Calculated properties

amorphous GeS2, reaction Ge-S + H2O → Ge-OH + H-S of one molecule with one Ge-S bond, at one 2.23 Å bond picked as typical, with the attacked Ge bonded to 4 S, and the leaving S to 2 Ge at an angle of 109° to the bond, with the molecule beside it, before it reacts | r2SCAN+rVV10 (remark: a learned potential made the glass; other bonds change too) | Ge···S separation of the attacked centre and the leaving atom: 2.21 Å | Ge···O separation of the attacked centre and the guest molecule's O: 3.93 Å | separation of the migrating hydrogen from the molecule-derived oxygen: 0.98 Å | interatomic distance between the departing S and the migrating H: 3.24 Å